Computed values

## PmRhTe [F-43m]
HSE06 results
remark: 4f levels left out
theoretical direct gap Eg^dir: 1.22 eV
theoretical Eg^SOC: 1.14 eV
theoretical minimum direct band gap with spin-orbit coupling: 1.16 eV

## Sr2CaAl2As4 [C2/m]
HSE06 results
theoretical direct gap Eg^dir: 0.86 eV
theoretical Eg^SOC: 0.77 eV

## Rb2CeTbSe4 [P2/m]
HSE06 results
remark: 4f levels left out
theoretical direct gap Eg^dir: 2.82 eV

## Ni3V2S8 [Pbam]
HSE06 results
theoretical direct gap Eg^dir: 0.92 eV
theoretical Eg^SOC: 0.83 eV

## Nd4Cu(TeO3)5Cl3 [C2]
r2SCAN results
remark: 4f levels left out
theoretical direct gap Eg^dir: 1.75 eV
theoretical Eg^SOC: 1.57 eV
theoretical minimum direct band gap with spin-orbit coupling: 1.65 eV

## Sr2ScO3Cl [P4/nmm]
GW (G0W0 from r2SCAN) results
theoretical direct gap Eg^dir: 6.39 eV
quasi-particle pole strength at the valence band top: 0.77
quasiparticle weight at the conduction band minimum: 0.85
theoretical Eg^SOC: 6.08 eV
theoretical minimum direct band gap with spin-orbit coupling: 6.38 eV

## FeZrF6 [P-1]
r2SCAN+U results
theoretical direct gap Eg^dir: 3.24 eV

## C25H20Cl4O8S4Si [I-4]
HSE06 results
theoretical direct gap Eg^dir: 4.11 eV
theoretical Eg^SOC: 4.03 eV

## CH3NdO7S [P4_3]
r2SCAN+rVV10 results
remark: 4f levels left out
theoretical direct gap Eg^dir: 5.09 eV

## AlSnAsO6 [P-31c]
HSE06 results
theoretical direct gap Eg^dir: 3.77 eV
theoretical Eg^SOC: 3.73 eV
theoretical minimum direct band gap with spin-orbit coupling: 3.77 eV

## BaGa2PaBr8 [P2/m]
HSE06 results
theoretical direct gap Eg^dir: 3.23 eV

## Ca2AcSbO6 [Pc]
HSE06 results
theoretical direct gap Eg^dir: 5.73 eV
theoretical Eg^SOC: 5.47 eV
theoretical minimum direct band gap with spin-orbit coupling: 5.69 eV

## AgTaO2(SeO3) [Pbcm]
HSE06 results
theoretical direct gap Eg^dir: 3.63 eV
theoretical Eg^SOC: 3.55 eV
theoretical minimum direct band gap with spin-orbit coupling: 3.55 eV

## C8H12Cu2O8P2 [P2_1/c]
HSE06 results
theoretical direct gap Eg^dir: 3.03 eV

## tetragonal BaSnF4
HSE06 results
theoretical direct gap Eg^dir: 4.51 eV
theoretical Eg^SOC: 4.39 eV
theoretical minimum direct band gap with spin-orbit coupling: 4.50 eV

## Cs2CuPS4 [Fddd]
HSE06 results
theoretical direct gap Eg^dir: 3.07 eV
theoretical Eg^SOC: 2.74 eV

## Li2Ga3VO8 [P1]
r2SCAN results
theoretical direct gap Eg^dir: 2.87 eV

## RbCu2I3 [Pnma]
HSE06 results
theoretical direct gap Eg^dir: 3.62 eV
theoretical Eg^SOC: 3.40 eV
theoretical minimum direct band gap with spin-orbit coupling: 3.40 eV

## AgAuCl2 [C2/m]
HSE06 results
theoretical direct gap Eg^dir: 3.70 eV
theoretical Eg^SOC: 3.29 eV
theoretical minimum direct band gap with spin-orbit coupling: 3.66 eV

## Te2Br [Cm]
r2SCAN+rVV10 results
theoretical direct gap Eg^dir: 0.82 eV
theoretical Eg^SOC: 0.62 eV
lab value: Te2Br (phase not stated): optical gap 0.6 eV (powder, diffuse reflectance)

## FrBrF2 [R-3m]
HSE06 results
theoretical direct gap Eg^dir: 4.96 eV
theoretical Eg^SOC: 4.71 eV
theoretical minimum direct band gap with spin-orbit coupling: 4.81 eV

## BiAsS3 [Pnma]
HSE06 results
theoretical direct gap Eg^dir: 1.18 eV
theoretical Eg^SOC: 0.52 eV
theoretical minimum direct band gap with spin-orbit coupling: 0.52 eV

## NaBiMnCl6 [P-31c]
HSE06 results
theoretical direct gap Eg^dir: 4.70 eV
theoretical Eg^SOC: 3.79 eV

## C12H16NiS8 [P1]
HSE06 results
theoretical direct gap Eg^dir: 0.34 eV
theoretical Eg^SOC: 0.34 eV
theoretical minimum direct band gap with spin-orbit coupling: 0.34 eV